Formula, System, Functional, Remark, Vertical optical transition energy for hole ionization at q = 0 [eV]
rutile TiO2, "Hg-on-Ti substitution, net spin 0 μB at charge 0 and 1 μB at charge -1, in a metastable form at charge 0", DD-r²SCAN, one charge is never the lowest (negative U); depends on the cell's size; the host also self-traps holes; such values missed their lab check, 1.82